Simulation summary

| Formula | Space group | System | Theory | Binding energy of one added O atom [eV] | Volume that one added O atom takes up [Å³] | Change of the cell's net moment with one O atom added [μB] |
|---|---|---|---|---|---|---|
| intermetallic CuAg | P4/nmm, tetragonal | interstitial O (O(i)) | DFT (r2SCAN) | 0.56 | 13.3 | 0.00 |
| scandium zirconium nitride (Sc2ZrN3) | Immm, orthorhombic | interstitial O (O(i)) | DFT (r2SCAN) | 0.25 | 12.7 | 0.00 |